First-principles data

Within HSE06 + spin-orbit coupling, RhSiTe (P21/c) is found to have a ratio of electrical conductivity to relaxation time at 600 K without doping of 0.00094 ×10¹⁸ per Ω m s and a ratio of electrical conductivity to relaxation time at 900 K without doping of 0.044 ×10¹⁸ per Ω m s.
Within r2SCAN + spin-orbit coupling, CdI2-type HfSe2 (remark: The undoped crystal's own electrons and holes change the coefficient by 10 μV/K or more up to 10¹⁸ per cm³ at 600 K and up to 10¹⁹ at 900 K, and the second set's often at heavier doping and lower temperature too. Those values hang on the gap, and on giving electrons and holes the same relaxation time. r2SCAN usually makes a gap too narrow. HSE06 gives these bands a gap of 0.96 eV) is found to have a ratio of electrical conductivity to relaxation time at 600 K without doping of 0.023 ×10¹⁸ per Ω m s and a ratio of electrical conductivity to relaxation time at 900 K without doping of 0.35 ×10¹⁸ per Ω m s.
Cu2ZnSnS4 (P-42c) was studied in r2SCAN + spin-orbit coupling (remark: The undoped crystal's own electrons and holes change the coefficient by 10 μV/K or more up to 10¹⁸ per cm³ at 600 K and up to 10¹⁹ at 900 K, and the second set's often at heavier doping and lower temperature too. Those values, of which some even have their sign reversed, hang on the gap, and on giving electrons and holes the same relaxation time. r2SCAN usually makes a gap too narrow. HSE06 gives these bands a gap of 1.28 eV), where its ratio of electrical conductivity to relaxation time at room temperature without doping equals 0.00023 ×10¹⁸ per Ω m s, its ratio of electrical conductivity to relaxation time at 600 K without doping equals 0.057 ×10¹⁸ per Ω m s and its ratio of electrical conductivity to relaxation time at 900 K without doping equals 0.44 ×10¹⁸ per Ω m s.
CuBeGaSe3 (Cm) was studied in HSE06 + spin-orbit coupling, where its ratio of electrical conductivity to relaxation time along the highest-conductivity axis at 900 K without doping equals 0.00019 ×10¹⁸ per Ω m s, its electrical conductivity divided by relaxation time (undoped, second-best conducting axis, 900 K) equals 8.9e-05 ×10¹⁸ per Ω m s and its σ3/τ (undoped, 900 K) equals 5.3e-05 ×10¹⁸ per Ω m s.